DFT results

bimolecular gas-phase exchange VOCl$_{3}$ + Zn(C$_{2}$H$_{5}$)$_{2}$ → VO(C$_{2}$H$_{5}$)Cl$_{2}$ + Zn(C$_{2}$H$_{5}$)Cl by CCSD(T)//ωB97X-D3(BJ) (remark: not checked against measurements) → reaction enthalpy at 298 K -61.4 kJ/mol
gas-phase reaction Si(CH3)2(N(CH3)2)2 + cyclo[OSiH2OSiH2OSiH2] → Si(CH3)2(N(CH3)2)(OSiH2OSiH2OSiH2N(CH3)2), second reactant: a molecular model of a siloxane ring of three Si; surface modeled: silica by PBE0-D3(BJ)//ωB97X-D3(BJ) (remark: not checked against measurements) → reaction enthalpy at 298 K -56.1 kJ/mol
the gas-phase silylation GaF3 + SiH4 → Ga(SiH3)F2 + HF by PW6B95-D3(BJ)//ωB97X-D3(BJ) (remark: not checked against measurements) → reaction enthalpy at 298 K 26.6 kJ/mol
gas-phase reaction Hhfac → hfac + H, Hhfac: hexafluoroacetylacetone (enol), hfac: hexafluoroacetylacetonate by r2SCAN+rVV10//PBE0-D3(BJ) (remark: not checked against measurements) → reaction enthalpy at 298 K 408.5 kJ/mol